First-principles data

VASP (PBE) run on NV⁻ defect with Sn(side) in 3C-SiC strained by (+0.8, +0.8, 0)% finished: axial zero-field splitting = 1695 MHz, isotropic hyperfine coupling of ¹³C at C1 = 65.4 MHz, b(¹³C) at C1 = 18.9 MHz